Calculated properties

According to HSE06 ΔSCF on r²SCAN geometries, an In atom (neighbours O at 2.11, 2.18, 2.18 and 2.20 Å; H at 1.79 Å; nearest metal Ga at 2.82 Å; 1.79 Å from the defect) at interstitial H (charge -1; as H on metal; nearest metals In at 1.8 Å, In at 2.1 Å, Ga at 2.7 Å, Ga at 2.8 Å and In at 3.2 Å) in amorphous In-Ga-Zn oxide (In:Ga:Zn = 2:3:1) (remark: not checked against measurements; a learned potential made the glass; the structure isn't a minimum in HSE06; usually not the lowest form at this charge; includes a lasting rearrangement of the glass; without the cell's charged background, about 0.2 eV higher per unit of positive charge) has an In 3d XPS binding energy shift vs. the mean over In atoms in the defect-free film of 0.36 eV.